Calculated properties

We ran r2SCAN+rVV10 on a Sb atom (in C2H6NSb; bonded to N, and to 2 O of the surface) of the adsorbed product of the step O-H* + O-Sb(NMe2)2* → (O)2Sb(NMe2)* + HNMe2 (earlier: Sb(NMe2)3 binds at O-H and loses NMe2 as HNMe2) on non-crystalline SiO2 carrying 4.1 OH per nm² of surface (coverage 0.69 per nm²) (remark: one small patch, and a learned potential made the glass; the surface is metastable, as it has a lower form; the product may have lower forms) and found that its r(Sb-N) is 1.98 Å, its shortest Sb–O bond length to the surface is 1.97 Å, its longest Sb–O bond length to the surface is 2.03 Å and its vertical position with respect to the top non-H surface atom prior to adsorption is 0.3 Å.